Computed values

Formula  Symmetry  System  Theory  Remark  Surface formation energy [J m-2]
(11-20)-oriented trigonal Bi1 Cl6 Co1 Rb1 surface  P312  6.7 Å film  HSE  -  0.05
(110)-oriented orthorhombic Ir1 Rh3 surface  Pmmm  10.9 Å film  WC  doubtful: it includes the strain energy of another functional's geometry  2.49
(11-20)-oriented trigonal Hg2 Te3 Zn1 surface  P3m1  6.7 Å film  r2SCAN+D3(BJ)-ATM  -  0.28
(001)-oriented tetragonal Se4 Sr5 Te1 surface  I4/m  12.6 Å film  LDA  doubtful: it includes the strain energy of another functional's geometry  0.44
(110)-oriented monoclinic As2 S1 Sc6 surface  C2/m  14.1 Å film  HSE  doubtful: it includes the strain energy of another functional's geometry  1.49
(001)-oriented monoclinic Al1 Ga1 P2 surface  P21/m  19.3 Å film  HISS  doubtful: it includes the strain energy of another functional's geometry  0.52
(100)-oriented monoclinic Ag1 Au8 Pd2 surface  C2/m  14.0 Å film  PET-MAD-S 1.6 (machine-learned potential)  -  1.34
(101)-oriented tetragonal Fe2 Ni2 Pd1 Pt1 surface  P4/mmm  10.2 Å film  HSE  doubtful: it includes the strain energy of another functional's geometry  1.73
Nb8Fe  Fmmm  (010) surface, 14.5 Å film  MACE-MPA-0 (machine-learned potential)  -  2.22
(110)-oriented tetragonal Hf5 Zn1 surface  P4/mmm  4.4 Å film  r²SCAN  -  1.70
ZrNiSi  P63mc  (11-20) surface, 4.0 Å film  HSE12s  doubtful: it includes the strain energy of another functional's geometry  2.30
tetragonal zirconium monosulfide (ZrS)  P4/nmm  (100) surface plane, 16.1 Å film  LDA  doubtful: it includes the strain energy of another functional's geometry  1.60
(001)-oriented monoclinic I3 Rb1 Zn1 surface  C2/m  5.8 Å film  r²SCAN  -  0.05
(001)-oriented monoclinic Fe2 Ir1 Rh6 surface  C2/m  12.9 Å film  r²SCAN  doubtful: it includes the strain energy of another functional's geometry  2.17
RuCo2Ni  P-6m2  (11-20) surface, 3.8 Å film  GGA-PBEsol  -  2.95
Pd2CuIn  I4/mmm  (100) surface, 6.1 Å film  r2SCAN+SOC  -  1.39